Simulation summary

Task: estimate the PET-MAD (a learned potential) result for a Σ3(112) grain boundary in Cu, second form, with C in hole 1 and C in hole 3.
Answer: average segregation energy per defect -0.619 eV, grain boundary energy 0.411 J m⁻² and volume expansion per unit boundary area 0.468 Å

Q: What does r²SCAN give for a Σ5(310) grain boundary in Cu with S in hole 1, in a 2-fold cell?
A: The average segregation energy per defect is -0.739 eV, the volume expansion per unit boundary area is 0.584 Å and the specific grain boundary resistance is 0.4545 fΩ m².

Task: estimate the r²SCAN result for the Ru (10$\bar{1}$1) grain boundary with O at interstitial site 2.
Answer: average segregation energy per defect -1.55 eV, grain boundary energy -1.31 J m⁻², volume expansion per unit boundary area 0.640 Å and specific grain boundary resistance 0.5703 fΩ m²

Q: What does PET-MAD (a learned potential) give for a (20-21) grain boundary in Ru with S in hole 2?
A: The average segregation energy per defect is 0.0184 eV and the volume expansion per unit boundary area is 0.588 Å.